Within rev-vdW-DF2, Pb_W in free-standing monolayer 2H-WSe2 (remark: such values missed their lab check) is found to have a (2−/−) charge transition level above the VBM of 1.67 eV, a (2−/−) charge transition level below the CBM of -0.07 eV and an absolute (-1/-2) transition level (vacuum level = 0) of -3.64 eV.
diffusion of the pair of substitutional S and a vacancy on Ni sites along the coincidence interface of NiAl(110) with Ru(0001) (coincidence lattice with 8:15 surface cells, θ = 30°, ε(Ru) = -0.2%, -2.2%) was studied in r2SCAN (remark: this method missed its lab check; an idealized interface), where its segregation energy referenced to the identical defect in bulk NiAl (negative values favor segregation) equals -2.41 eV.
Within r2SCAN+rVV10, the reaction Si-C + H2 → Si-H + H-C of one molecule with one Si-C bond in amorphous SiCN:H dielectric whose H atomic fraction is 21% (represented by Si46N32C26H28) (one bond of length 1.9 Å, chosen for low product energy, between the attacked Si (bound to 2 N and 2 C) and the departing C (bound to 3 Si, at 110° and 117° to the bond)) (remark: barely checked against measurements; the glass is a bond-switching model; other bonds change too; this glass's gap and easiest reactions may be those of defects; probably about 0.2 eV too low, to judge by coupled cluster on molecules) is found to have an energy of the transition state with respect to the separated reactants (free molecule and glass) of 2.43 eV and a barrier height from the molecule's lowest-energy configuration adjacent to the bond of 1.65 eV.
Within HSE06-D3(BJ)//r2SCAN+rVV10 with a ωB97M-V cluster correction, the etch step (*O)3SiF + FNO(g) → (*O)2SiF2 + *ONO (FNO breaking the Si-O back bond) on amorphous SiO2 with an areal fluorine density of 4.1 atoms/nm² (site: Si, initial bonds: F 1.56 Å, O 1.61 Å, O 1.62 Å, O 1.64 Å, bond broken: 1.64 Å, cell area: 1.45 nm²) (remark: not checked against measurements; one patch of a glass that a learned potential made; one site of one small amorphous model; the surface is metastable, as it has a lower form) is found to have an adsorption energy of the pre-reaction complex (negative if exothermic) of -0.26 eV and an energy of reaction (infinitely separated reactants to product) of -1.24 eV.
A Ti_{Al} center in rhombohedral perovskite lanthanum aluminate (N↑ − N↓ equivalent to 0 μB at q = +1 and 1 μB at q = 0) was studied in r2SCAN + one-dimensional multiphonon theory with HSE06 coupling (remark: other routes probably dominate; depends on where the coupling is taken; such values missed their lab check badly, and real capture can be far faster), where its direct multiphonon electron capture cross-section at room temperature, charge state +1 equals 3e-16 cm².
A K_{Pb} center in macedonite (lead titanate) was studied in HSE06, where its nearest-neighbour K–O distance, charge state -1 equals 2.75 angstrom and its displacement of K from the lattice site in charge state -1 equals 0.29 angstrom.
Within r2SCAN, cleavage along a (0001) plane doped with Zn at Ru sites in ruthenium in P6_3/mmc, #194 (3.95 Zn atoms/nm² (1 per 4 primitive surface cells), charge-neutral supercell, cleaved between atomic layers 2.13 Å apart, Zn on the relaxed cleavage surface) (remark: r2SCAN probably overstates the clean faces' magnetism) is found to have a workfunction (of the face with Zn) of 4.84 eV.
Vacancy-mediated migration of palladium in tungsten disilicide in I4/mmm, #139 (Si sublattice, paired with V_Si, rich limits at the elemental references or the onset of spontaneous vacancy formation, other compounds not considered) was studied in RPBE on r2SCAN geometries (remark: the same calculation in r2SCAN missed its lab check; may not be converged with the cell's size; diffusion in real samples may be far faster), where its activation energy of diffusion with equilibrium vacancies, W-rich equals 2.09 eV and its activation energy of diffusion with equilibrium vacancies, Si-rich equals 2.55 eV.
Within HSE06, an Au_{Si}-In_{Si} pair in c-silicon (charge +1, spin 1/2, about Cs symmetry, nucleus: Si with 3 Si at 2.33 to 2.37 Å and 1 Au at 2.43 Å, 4.15 Å from the atom with the most spin, mean of 2 alike) (remark: rough, as it's sensitive to the k-mesh; the isotropic part lacks core polarization) is found to have a ²⁹Si isotropic hf coupling (A_xx + A_yy + A_zz)/3 of -13.7 MHz and an axial component b of the ²⁹Si hyperfine tensor (A∥ = a + 2b) of -9.06 MHz.
Within r2SCAN+rVV10, NF3 on pristine hexagonal wurtzite ZnO(10-10) (undissociated, 0.75 molecules/nm²) (remark: at best metastable, as a reacted form is lower in r2SCAN+rVV10) is found to have a closest bonding distance of adsorbate N to surface Zn of 2.36 angstrom and a largest-magnitude change in F-N bond length on adsorption (signed) of -0.014 angstrom.
Within HSE06, a Ga vacancy with added H near the interface of Al2O3 on GaN(0001) (3.4 Å into the GaN from interface 1, the Ga face, (0001), of GaN against Al2O3) (remark: one site in one model; the defect moves or rebonds away from this site; includes a wider rearrangement of the stack; this method missed its lab check) is found to have a thermodynamic charge-state transition energy (+4/+3) from the valence band top of GaN of 0.69 eV and a thermodynamic charge-state transition energy (+3/-1) from the valence band top of GaN of 1.61 eV.
C-doped tetragonal (P42/nmc) Hf0.5Zr0.5O2 with C on 3.12% of anion sites and charge-compensating O vacancies on 3.12% of O sites (zero stress, one Hf16Zr16C2O60 special quasirandom structure (SQS)) was studied in LDA (remark: not checked against measurements), where its smallest pseudocubic lattice constant equals 5.030 angstrom, its median of the three pseudocubic lattice parameters equals 5.036 angstrom and its longest pseudocubic lattice constant equals 5.071 angstrom.
Al(C2H5)3Cl* on Al/Cu-terminated η2-CuAl(001), Miller indices in the b < c < a setting was studied in rev-vdW-DF2 (remark: this method missed its lab check), where its ΔE_f [Al(s), CH4(g), HCl(g), H2(g) reference] equals 1.30 eV.
Tc on Ga's site in β-Ga2O3 (charge +1, spin 3/2, on the Ga site with 6 O at a mean 2.00 Å, about Cs symmetry) was studied in DD-PBE0 on HSE06 geometries, where its N↑ − N↓ summed over all Ga atoms equals 0.06 electrons, its N↑ − N↓ summed over all O atoms equals 0.50 electrons and its N↑ − N↓ summed over all Tc atoms equals 2.44 electrons.
Within r2SCAN, an O atom (bonded to 2 Ga and 2 Zn; 3.18 Å from the defect) at an O vacancy (charge 0; the missing O was bonded to 2 Ga and 1 Zn; nearest metals Ga at 1.5 Å, Ga at 1.6 Å, Zn at 2.4 Å, Ga at 3.3 Å and Zn at 3.5 Å) in amorphous multicomponent oxide with In, Ga and Zn cations in a mole ratio of 1:3:6 (remark: not checked against measurements; a learned potential made the glass; with the core hole its sign may differ) is found to have an initial-state ΔBE(O 1s) vs. the O mean in the defect-free film of 1.40 eV and an initial-state O 1s core-level binding energy shift relative to the same atom in the defect-free structure of 0.25 eV.
the gas-phase ligand-exchange TS for ZrCl4 + BBr3 → ZrBrCl3 + BBr2Cl (spin multiplicity 1, reaction step 2/2) was studied in ωB97X-D3(BJ), where its B–Cl distance (bond formed in the reaction) equals 1.79 angstrom and its Mayer bond order of the B–Cl bond formed in the reaction equals 1.26.
Gd on Zn's site in zinc-blende ZnSe in F-43m was studied in DD-RSH-CAM (remark: this method missed its lab check), where its max. stable charge state q equals 1 e and its q_min (lowest stable charge state) equals 0.00 e.
a threefold-coordinated Ge with a dangling bond, bonded to two Ge and one Si, near the interface of SiO2 on strain-relaxed Si0.25Ge0.75(001) (0.5 Å into the Si0.25Ge0.75 from interface 2, total charge 0, reaction: Ge-H → H in one of that atom's back bonds) was studied in r2SCAN (remark: one path at one site in one model; the products have a lower arrangement; only H's modes are counted; the same calculation in HSE06 missed its lab check), where its ΔZPE of the forward barrier for H equals -0.057 eV, its ZPE(TS) − ZPE(initial state), D isotope equals -0.040 eV, its ΔZPE‡_rev (H) equals -0.022 eV, its zero-point contribution to the barrier of the back reaction with deuterium equals -0.015 eV, its zero-point energy contribution to ΔE of reaction, with hydrogen equals -0.035 eV and its reaction-energy shift from zero-point motion for ²H equals -0.025 eV.
the reaction Al(Me-amd)I2* → AlI2* + Me-amd* on Al/Cu-terminated θ-CuAl2(101) (Me-amd: N,N'-dimethylacetamidinate) was studied in harmonic transition-state theory on r2SCAN+rVV10//rev-vdW-DF2 (remark: the same calculation in rev-vdW-DF2 missed its lab check on barriers), where its log10(k_1/s⁻¹), forward step, T = 200 °C equals 8.2, its log10(k_1/s⁻¹), forward step, T = 300 °C equals 9.1, its log10(k_1/s⁻¹), forward step, T = 400 °C equals 9.8 and its log₁₀ of the surface reaction probability per collision from the gas phase at 300 °C equals 0.0.
A Sn_{Hf}-Li_{i} pair in m-hafnium oxide (total magnetic moment 1 μB for q = 0 and 0 μB for q = -1, metastable configuration at q = 0) was studied in HISS (remark: one charge is never the lowest (negative U); this method missed its lab check), where its (−/0) charge transition level above the VBM equals 4.70 eV and its (−/0) charge transition level below the CBM equals 1.87 eV.
The reaction Ba* + 2 F* + C2H6(g) → Ba vacancy + BaF(C2H5)(g) + HF(g) at a top Ba atom (originally bonded to 7 F) on BaF2(111) (1.48 nm² cell) was studied in ωB97M-V//r2SCAN+rVV10 (remark: r2SCAN+rVV10 missed its lab check on which materials etch), where its overall ΔE per removed atom equals 9.11 eV.
the gas-phase ligand exchange MoO2I2 + Al(C2H5)3 → MoO2(C2H5)I + Al(C2H5)2I was studied in ωB97M-V//ωB97X-D3(BJ), where its κ_Eck at 100 °C for the highest-lying TS equals 1, its κ_Eck at 200 °C for the highest-lying TS equals 1, its κ_Eck at 300 °C for the highest-lying TS equals 1 and its κ_Eck at 400 °C for the highest-lying TS equals 1.
Within r2SCAN+rVV10, Hf(NMe2)4 adsorbed on bare tetragonal SrTiO3(001), TiO2-ended (undissociated, 0.83 molecules/nm²) (remark: not checked against measurements; partly dissociated, with a bond stretched by over 18%; the real surface's reconstruction is left out; at best metastable, as a reacted form is lower in r2SCAN+rVV10; a bond of the surface opens) is found to have an adsorption energy, defined as E(adsorbate/surface) − E(surface) − E(free adsorbate) of -4.41 eV.
Within LAK on r2SCAN geometries, α-Ga2O3:W (R-3c) with W_Ga on 6.25% of Ga sites, 2.6×10²¹ cm⁻³ (neutral dopants on a regular lattice, r2SCAN cell of the dopant-free crystal, SOC off) (remark: not checked against measurements) is found to have a computed W d in-gap level position (majority spin, mean) relative to the valence band maximum of 3.58 eV, a computed bottom edge of the W d level (majority spin) in the gap relative to the VBM of 3.51 eV, a computed top of the majority-spin W d level in the gap above the valence band edge of 3.70 eV, an occupation of the W d level in the gap, majority spin of 100 % and a W site-projected fraction of the majority-channel W d-like gap level of 78 %.
Within r2SCAN+rVV10, Mg/Ti co-substituted wurtzite AlN with cation-site fractions of 8.33% Mg and 8.33% Ti ((0001) layer, +2% biaxial strain, one quasi-random Al40Mg4Ti4N48 structure, lowest polarization-inversion path found with no constraint on the path, 48 formula units) (remark: not checked against measurements) is found to have a polarisation switching barrier of 71.9 meV per formula unit.
Within PBEsol on rescaled r2SCAN geometries, an O_{i} center in tantalum diboride in P6/mmm, #191 (O2 partial pressure of 1 bar, provided no compound precipitates) (remark: not checked against measurements; the real crystal is probably full of vacancies, unlike this ideal one) is found to have a log₁₀ solubility of O (O/host atomic ratio) at 100 °C of -28.0, a log₁₀ solubility of O (O/host atomic ratio) at 400 °C of -17.7 and a log₁₀ solubility of O (O/host atomic ratio) at 800 °C of -12.9.
Within TASK, an O vacancy with added H near the interface of orthorhombic Hf0.5Zr0.5O2(100) on amorphous SiO2 (1.8 Å into the orthorhombic Hf0.5Zr0.5O2 from interface 1) (remark: one site in one model; a metastable level in HSE06; the passivant doesn't stay bonded at the defect; includes a wider rearrangement of the stack; its depth differs with its charge; the same calculation in HSE06 missed its lab check) is found to have a trap energy above the o-Hf0.5Zr0.5O2 valence band maximum, +2/+1 transition of 1.49 eV.
A F_{O}-K_{Sn} pair in alpha-tin monoxide in P4/nmm, #129 (charge 0, atom: K with 1 F at 2.53 Å and 3 O at 2.59 to 2.64 Å, part of the defect) was studied in HSE06 ΔSCF on r2SCAN geometries (remark: such values missed their lab check, which had only other elements), where its K 2p core-level binding energy shift relative to substitutional K on the Sn site in charge state -1 equals 0.31 eV.
the transition state in the aqueous cleavage of the Al-N bond of AlF2(H2O)-NHAl(OH)2(H2O) (a cluster model of AlN) by acid hydrolysis with H3O⁺ (3 further explicit waters, etchant at 1 mol/L, hydrolysis; at this point: Al-N breaks) was studied in B3LYP-D4/C-PCM, where its Al–N_LG distance (LG: leaving group) equals 3.263 angstrom and its magnitude of the imaginary frequency ν‡ equals 66 cm⁻¹.
An O atom (neighbours In at 2.07 Å (which has 5 O), In at 2.10 Å (5 O), In at 2.13 Å (5 O); 2.63 Å from the defect) at an O vacancy (charge 0; the missing O was bonded to 3 In and 1 Zn; nearest metals In at 1.6 Å, In at 2.1 Å, In at 2.4 Å, Zn at 2.7 Å and In at 3.7 Å) in amorphous In-Zn oxide (In:Zn = 2:1) (1 eV broadening, energy scale calibrated to ZnO's measured peak) was studied in r2SCAN with half a core hole (remark: not checked against measurements; a learned potential made the glass; it may ionize in a larger cell), where its cross section at the 1st of 6 maxima in the O K-edge NEXAFS spectrum equals 1.01 Mb, its cross section at the 2nd of 6 maxima in the O K-edge NEXAFS equals 0.78 Mb, its σ_peak (O K-edge XAS, peak 3 of 6) equals 0.80 Mb, its O K-edge XAS peak cross-section (peak 4 of 6) equals 0.81 Mb, its O K-edge XAS peak cross-section (peak 5 of 6) equals 0.40 Mb and its O K-edge XAS peak cross-section (peak 6 of 6) equals 0.45 Mb.
Within PBE0-D3(BJ)/SMD//B3LYP-D4, hydrolysis of the Si–O bond in the SiO2 cluster model Si(OH)2F-OSiH3 by H2O in aqueous solution (1 further explicit water, in pure water, associative path) (remark: this method missed its lab check; the change with temperature is unreliable) is found to have a common logarithm of the transition-state theory (TST) rate per bond per second in pure water at 80 °C of -0.2 and a common logarithm of the transition-state theory (TST) rate per bond per second in pure water at 160 °C of 0.6.
Within LAK with a full core hole on r2SCAN geometries, an O atom (neighbours Ga at 1.85 Å (which has 4 O), Ga at 2.02 Å (4 O), Ga at 2.06 Å (5 O), Ga at 2.13 Å (6 O)) in non-crystalline Ga-Zn oxide of metal composition Ga:Zn = 5:1 (melt-quench model no. 8, without defects, 1 eV smearing, energy calibration from the experimental ZnO peak position) (remark: not checked against measurements; a learned potential made the glass) is found to have a cross section at the 1st of 3 maxima in the O K-edge NEXAFS spectrum of 1.36 Mb, a cross section at the 2nd of 3 maxima in the O K-edge NEXAFS of 1.03 Mb and a σ_peak (O K-edge XAS, peak 3 of 3) of 0.55 Mb.